Computed values

monoclinic ordered Zr₀.₅Ti₀.₅Si₂ (P2₁/m, #11) was studied in DFT (PBE), where its calculated band gap equals 0.00 eV.
Fe3Co5 (Amm2) was studied in DFT (PBEsol), where its volume equals 10.7 Å³ per atom.
orthorhombic Ti₂N₂O (Cmc2₁, #36) was studied in HSE03, where its calculated band gap equals 2.95 eV.
trigonal ordered Zn₀.₇₅Hg₀.₂₅S₀.₅Te₀.₅ (P3m1, #156) was studied in Stillinger-Weber (force field), where its elastic constant C44 equals 24.48 GPa and its highest zone-centre vibration of the computed cell equals 409.8 cm⁻¹.